{"formula": "LaAgO2", "sg": "P63/mmc", "case": "neutral O vacancy, 32-atom cell, from the pure elements", "xc": "PBE", "energy of formation [eV]": 4.16}
{"formula": "ZrHfCN", "sg": "P4/mmm", "case": "(110) surface plane, slab thickness = 6.9 Å", "xc": "PBE", "mean nearest-neighbour (NN) spacing [Å]": 2.249, "geometric slab thickness excluding atomic radii [Å]": 4.788, "minimum distance between any two atoms [Å]": 2.176}
{"formula": "SnGe", "sg": "I-4m2", "case": "Ge-site As (As(Ge)), doped with 25% arsenic and biaxially strained by +1.5% in the (001) plane", "xc": "r²SCAN", "N(E) within ~0.4 eV of EF [states/eV per atom]": 0.315}
{"formula": "MnCrSe₂", "sg": "P-3m1", "case": "(10-10) surface plane, slab thickness = 6.6 Å", "xc": "PBE", "remark": "not the ground state", "surface energy per unit area [J/m^2]": 0.48}
{"formula": "AuAgLi₇N₃", "sg": "R3m", "xc": "PBE", "ρ [g cm⁻³]": 4.640, "mean nearest-neighbour (NN) spacing [Å]": 2.052, "unit cell dimension a [Å]": 6.354, "lattice parameter c [Å]": 12.14, "average distance from Ag to its 2 nearest neighbors [Å]": 2.086, "average distance from Au to its 2 nearest neighbors [Å]": 2.077}
{"formula": "3R-NbS₂", "case": "2D sheet, thickness of 2 layers", "xc": "PBE+D3(BJ)", "remark": "doubtful: the result may have an error that comes from the set-up or the analysis", "E_vac − EF [eV]": 6.10}
{"formula": "Cd₃AlMg₃", "sg": "Cm", "xc": "optB86b-vdW", "N(E) within ~0.4 eV of EF [states/eV per atom]": 0.367}
{"formula": "Ga₆PAs₃Sb₂", "sg": "Pmm2", "case": "neutral Ga vacancy (V(Ga)) (site 5 of 6), relative to the pure elements, supercell of 24 atoms", "xc": "SevenNet-l3i5+D3(BJ) (machine-learned potential)", "energy of formation [eV]": 1.84}
{"formula": "CaCdPb", "sg": "P-62m", "xc": "PBEsol", "unit cell dimension a [Å]": 7.688, "lattice parameter c [Å]": 4.741}
{"formula": "alpha-CTa₂", "sg": "P-3m1", "xc": "PBEsol", "unit cell dimension a [Å]": 3.097, "lattice parameter c [Å]": 4.923, "experiment": "a = 3.105, c = 4.944 Å (hcp)"}
{"formula": "Al₂AsN", "sg": "Cm", "case": "(010) surface plane, slab thickness = 8.9 Å", "xc": "MACE-MPA-0 (machine-learned potential)", "surface energy per unit area [J/m^2]": 0.53}
{"formula": "GaAl₃Sb₄", "sg": "P3m1", "xc": "PBE0", "remark": "doubtful: it includes the strain energy of another functional's geometry", "ΔE_mix vs. P63mc AlSb and P63mc GaSb [meV atom⁻¹]": 0.843}
{"formula": "β-ZrNI", "xc": "r2SCAN+rVV10", "average volume per atom [Å^3/atom]": 21.1}
{"formula": "Ti₃HfO₈", "sg": "C222", "case": "neutral O vacancy (V(O)) (site 2 of 3), relative to the pure elements, supercell of 36 atoms", "xc": "PBEsol", "energy of formation [eV]": 5.10}
{"formula": "Mg2Cd2Se3Te", "sg": "P3m1", "case": "(11-20) surface, 11.0 Å film", "xc": "RPBE", "E_vac − E_CBM [eV]": 3.72}
{"formula": "InAlK₂Te₄", "sg": "I-42m", "xc": "GW (G₀W₀@PBEsol)", "theoretical band-gap energy [eV]": 2.16}